DFT results

InGe4SeBr2 (P-3m1) was studied in r²SCAN+rVV10, where its volume equals 26.9 Å³ per atom.
Within DFT-r2SCAN, K2MgBeF6 (Fm-3m) (remark: without LO-TO splitting) is found to have a highest optical phonon frequency at Γ of 504 cm-1.